{"compound": "silicon carbide", "space_group": "F-43m, #216", "system": "C-site As at the (111) ISF, in the q = +1 charge state", "method": "PBEsol on rescaled r2SCAN geometries (VASP)", "remark": "not checked against measurements; uncertain by about 0.01 eV from the potential step across the fault", "dopant segregation energy at the site closest to the fault plane, taken from the side of the polar fault with the lower dopant energy, negative values meaning segregation is favored [eV]": 0.129, "dopant segregation energy at the most favorable site near the fault, taken from the side of the polar fault with the lower dopant energy, negative values meaning segregation is favored [eV]": -0.042}
{"compound": "germanium", "space_group": "Fd-3m, #227", "system": "Ge-site N at the (111) ISF, q = 0, including its carrier, as in heavily doped material", "method": "r2SCAN (VASP)", "remark": "not checked against measurements", "segregation energy at the site closest to the fault plane (negative = bound) [eV]": -0.049}
{"compound": "ruthenium", "space_group": "P6_3/mmc, #194", "system": "Si substituting for Ru at the (10-12) coherent twin boundary", "method": "PBEsol on r2SCAN geometries", "remark": "not checked against measurements; the reference site may not be converged", "segregation energy E_seg at the fault-plane site with the smaller atomic volume, negative if segregation is favourable [eV]": -1.064}
{"compound": "gallium nitride", "space_group": "P6_3mc, #186", "system": "substitutional Zn on the Ga site at the (11-20) prismatic stacking fault, R = 1/2[1-101], q = -1", "method": "PBEsol on r2SCAN geometries", "remark": "not checked against measurements", "segregation energy at the site closest to the fault plane (negative = bound) [eV]": -0.118}
{"compound": "molybdenum", "space_group": "Im-3m, #229", "system": "Mo-site Li at the energy barrier top for 1/2[11-1] shear on (112)", "method": "RPBE on r2SCAN geometries", "remark": "not checked against measurements", "segregation energy at the site closest to the fault plane (negative = bound) [eV]": -0.456}
{"compound": "copper", "space_group": "Fm-3m, #225", "system": "substitutional Nb on the Cu site at the (111) extrinsic stacking fault", "method": "PBEsol on r2SCAN geometries", "remark": "not checked against measurements", "segregation energy at the site closest to the fault plane (negative = bound) [eV]": -0.027}
{"compound": "gallium antimonide", "space_group": "F-43m, #216", "system": "Si substituting for Sb at the (111) coherent twin boundary, twinned by rotation, not reflection, net charge -1", "method": "HSE06 on r2SCAN geometries", "remark": "not checked against measurements", "dopant segregation energy at the site closest to the fault plane, taken from the side of the polar fault with the lower dopant energy, negative values meaning segregation is favored [eV]": 0.036, "dopant segregation energy at the most favorable site near the fault, taken from the side of the polar fault with the lower dopant energy, negative values meaning segregation is favored [eV]": 0.000}
{"compound": "Cu_Si defect 0.6 Å beneath the Co/Si-terminated (100) surface of CoSi", "method": "BEEF-vdW on rescaled rev-vdW-DF2 geometries", "remark": "the same calculation in rev-vdW-DF2 missed its lab check on pure metals", "segregation energy relative to the equivalent site 4.4 Å below the surface (negative if this site is favored) [eV]": -0.17}
{"compound": "indium arsenide", "space_group": "F-43m, #216", "system": "interstitial hydrogen at a (110) antiphase domain boundary, after a lateral shift from the ideal structure, charge state +1", "method": "r2SCAN", "remark": "not checked against measurements", "segregation energy at the lowest-energy site in the fault (negative = bound) [eV]": -0.559}
{"compound": "AlP", "space_group": "F-43m", "system": "Zn on Al's site at the intrinsic stacking fault on (111), charge -1", "method": "HSE06 on r2SCAN geometries (VASP)", "remark": "not checked against measurements; uncertain by about 0.005 eV from the potential step across the fault", "dopant segregation energy at the site closest to the fault plane, taken from the side of the polar fault with the lower dopant energy, negative values meaning segregation is favored [eV]": 0.030, "dopant segregation energy at the most favorable site near the fault, taken from the side of the polar fault with the lower dopant energy, negative values meaning segregation is favored [eV]": -0.004}
{"compound": "indium phosphide", "space_group": "F-43m, #216", "system": "titanium on an indium site at an antiphase domain boundary lying on (110), after a lateral shift from the ideal structure, charge state +1", "method": "HSE06 on r2SCAN geometries", "remark": "not checked against measurements; the reference site may not be converged", "segregation energy at the site closest to the fault plane (negative = bound) [eV]": 0.587, "ΔE_seg (most favorable site near the fault, negative = segregation favored) [eV]": 0.017}
{"compound": "iridium", "space_group": "Fm-3m, #225", "system": "Ir vacancy at the coherent (111) twin boundary", "method": "PBEsol on r2SCAN geometries", "remark": "not checked against measurements", "segregation energy at the site closest to the fault plane (negative = bound) [eV]": -0.251}
{"compound": "tungsten", "space_group": "Im-3m, #229", "system": "carbon interstitial at a coherent twin boundary (CTB) lying on (112)", "method": "RPBE on r2SCAN geometries", "remark": "not checked against measurements; may not be converged with the cell's size", "segregation energy at the lowest-energy site in the fault (negative = bound) [eV]": -1.851}
{"compound": "AlN", "space_group": "P63mc", "system": "As on Al's site at the I2 stacking fault on (0001), charge 0", "method": "PBEsol on r2SCAN geometries", "remark": "not checked against measurements; a lower structure may be missing", "segregation energy at the site closest to the fault plane (negative = bound) [eV]": -0.388}